DFT results

Crystal, Space group, Functional, Mean atomic volume [Å^3/atom]
Hf2N2Se, "Immm, No. 71", MACE-MPA-0+D3(BJ) (machine-learned potential), 17.1